Simulation summary

With RPBE on r2SCAN+rVV10 geometries, we obtain for ferroelectric t-PbZr<sub>0.5</sub>Ti<sub>0.5</sub>O<sub>3</sub>(001) (P4mm) between (001)-oriented platinum plates with no voltage across them (17 cation planes thick, ending in (Zr,Ti)O2, ordered alloy, fcc Pt strained to fit the film, abrupt single-domain model) (remark: the same calculation in r2SCAN+rVV10 missed its lab check; includes any change in the interface's bonding) a ferroelectric modulation of the electron barrier height (polarisation away from minus towards the electrode) of 0.41 eV.
With PBEsol on r2SCAN+rVV10 geometries, we obtain for a short-circuited metal-ferroelectric-metal capacitor of P4mm PbTiO<sub>3</sub>(001) with SrO-terminated SrVO<sub>3</sub>(001) as the metal (monodomain ferroelectric of 17 cation planes with TiO<sub>2</sub> terminations, cubic-perovskite-type SrVO<sub>3</sub> epitaxially strained to it, atomically sharp interfaces) (remark: the same calculation in r2SCAN+rVV10 missed its lab check; sensitive to spin; carriers spilled into the film in r2SCAN+rVV10, so barriers and fields reflect a pinned band edge, not the interface; includes any change in the interface's bonding) a ferroelectric modulation of the electron barrier height (polarisation away from minus towards the electrode) of 1.16 eV.
With TASK on r2SCAN+rVV10 geometries, we obtain for a ferroelectric Pca2_1 Hf<sub>0.5</sub>Zr<sub>0.5</sub>O<sub>2</sub>(001) film sandwiched between Mo(110) electrodes under short-circuit conditions (thickness 8 cation planes, chemically ordered alloy, bcc-Mo strained in plane to the ferroelectric, atomically sharp interfaces, monodomain, polarization with respect to the cubic fluorite phase) (remark: the same calculation in r2SCAN+rVV10 missed its lab check; includes any change in the interface's bonding) a ferroelectric modulation of the electron barrier height (polarisation away from minus towards the electrode) of 0.22 eV.
With r2SCAN+rVV10, we obtain for t-BaTiO<sub>3</sub>(001) (space group P4mm) between TiN(001) electrodes in short circuit (17 cation planes thick, ending in BaO, rock-salt TiN strained to fit the film, abrupt single-domain model) (remark: this method missed its lab check; the electrode is strained by up to 6.1%; carriers spilled into the film in r2SCAN+rVV10, so barriers and fields reflect a pinned band edge, not the interface; includes any change in the interface's bonding) a ferroelectric modulation of the electron barrier height (polarisation away from minus towards the electrode) of -0.47 eV, an electron barrier for polarization away from the electrode minus that for polarization toward it, with the difference scaled to a thick film of -0.43 eV and an effective electrode screening length (λ<sub>eff</sub>) of -0.055 Å.
With PBEsol on r2SCAN+rVV10 geometries, we obtain for a wurtzite-phase AlN(0001) layer between two copper (001) contacts held at the same potential (thickness = 8 cation planes, misfit strain applied to the fcc Cu electrodes, abrupt interfaces and a single domain assumed) (remark: the same calculation in r2SCAN+rVV10 missed its lab check; the electrode is strained by up to 6.4%; includes any change in the interface's bonding) a ferroelectric modulation of the electron barrier height (polarisation away from minus towards the electrode) of 0.81 eV.
With r2SCAN+rVV10, we obtain for a wurtzite-phase ZnO(0001) layer between two gold (111) contacts held at the same potential (thickness = 8 cation planes, misfit strain applied to the fcc Au electrodes, abrupt interfaces and a single domain assumed) (remark: this method missed its lab check; an electrode reconstructed; carriers spilled into the film in r2SCAN+rVV10, so barriers and fields reflect a pinned band edge, not the interface; includes any change in the interface's bonding) a ferroelectric modulation of the electron barrier height (polarisation away from minus towards the electrode) of 0.59 eV, an electron barrier for polarization away from the electrode minus that for polarization toward it, with the difference scaled to a thick film of 0.61 eV and an effective electrode screening length (λ<sub>eff</sub>) of 0.032 Å.
With LDA on r2SCAN+rVV10 geometries, we obtain for a shorted capacitor of polar (Pca21) Hf0.5Zr0.5O2 (001) on W(110) and under Mo(110) (8 cation planes thick, ordered alloy, bcc W and bcc Mo strained to fit the film, abrupt single-domain model, polarization counted from cubic fluorite, at the bottom electrode) (remark: the same calculation in r2SCAN+rVV10 missed its lab check; sensitive to the k-mesh; includes any change in the interface's bonding) a ferroelectric modulation of the electron barrier height (polarisation away from minus towards the electrode) of -0.30 eV.
Calculations on a shorted AlN thin-film capacitor (wurtzite structure, (0001) orientation) with TiB<sub>2</sub>(0001) electrodes terminated by boron (ferroelectric: 8 cation layers, single domain, electrodes: AlB<sub>2</sub>-type TiB<sub>2</sub> strained to the ferroelectric, interfaces: abrupt) with r2SCAN+rVV10 (remark: this method missed its lab check; includes any change in the interface's bonding) yield a ferroelectric modulation of the electron barrier height (polarisation away from minus towards the electrode) of -1.22 eV, an electron barrier for polarization away from the electrode minus that for polarization toward it, with the difference scaled to a thick film of -1.17 eV and an effective electrode screening length (λ<sub>eff</sub>) of -0.038 Å.
Calculations on ferroelectric t-PbTiO<sub>3</sub>(001) (P4mm) between (001)-oriented platinum plates with no voltage across them (17 cation planes thick, ending in PbO, fcc Pt strained to fit the film, abrupt single-domain model, with Ca in place of all the outermost cations at its top interface, at the bottom electrode) with LDA on r2SCAN+rVV10 geometries (remark: the same calculation in r2SCAN+rVV10 missed its lab check; carriers spilled into the film in r2SCAN+rVV10, so barriers and fields reflect a pinned band edge, not the interface; includes any change in the interface's bonding) yield a ferroelectric modulation of the electron barrier height (polarisation away from minus towards the electrode) of 0.08 eV.
Calculations on a Pca2_1 Hf<sub>0.5</sub>Zr<sub>0.5</sub>O<sub>2</sub>(001) ferroelectric capacitor with Co-terminated CoSi<sub>2</sub>(001) electrodes under short-circuit boundary conditions (8 cation planes across the film, ordered alloy configuration, misfit taken up by straining the fluorite-type CoSi<sub>2</sub>, abrupt single-domain approximation, P measured from cubic fluorite) with PBEsol on r2SCAN+rVV10 geometries (remark: the same calculation in r2SCAN+rVV10 missed its lab check; the electrode is strained by up to 5.1%; includes any change in the interface's bonding) yield a ferroelectric modulation of the electron barrier height (polarisation away from minus towards the electrode) of -1.06 eV.
With LDA on r2SCAN+rVV10 geometries, we obtain for a short-circuited metal-ferroelectric-metal capacitor of P4mm PbTiO<sub>3</sub>(001) with SrO-terminated SrRuO<sub>3</sub>(001) as the metal (17 cation planes thick, ending in TiO2, cubic perovskite SrRuO3 strained to fit the film, abrupt single-domain model, with Hf in place of all the outermost cations at its top interface, at the top electrode) (remark: the same calculation in r2SCAN+rVV10 missed its lab check; sensitive to spin; a band edge is near the Fermi level in r2SCAN+rVV10, so carriers may spill into the film; carriers spilled into the film in r2SCAN+rVV10, so barriers and fields reflect a pinned band edge, not the interface; includes any change in the interface's bonding) a ferroelectric modulation of the electron barrier height (polarisation away from minus towards the electrode) of 0.85 eV.
With RPBE on r2SCAN+rVV10 geometries, we obtain for a wurtzite GaN(0001) film sandwiched between O-terminated IrO<sub>2</sub>(101) electrodes under short-circuit conditions (single-domain slab with 8 cation planes, rutile-structured IrO<sub>2</sub> strained to match it) (remark: the same calculation in r2SCAN+rVV10 missed its lab check; the electrode is strained by up to 5.6%; an interface reacted; includes any change in the interface's bonding) a ferroelectric modulation of the electron barrier height (polarisation away from minus towards the electrode) of -0.61 eV.